Computed values

compound & symmetry & method & remark & ΔE_mix vs. R3m MgPbSSe and R3m MgSnSSe [meV per atom] \\
\hline
Mg3SnPb2S3Se3 & Cm, #8 & PBEsol & doubtful: it includes the strain energy of another functional's geometry & 0.920 \\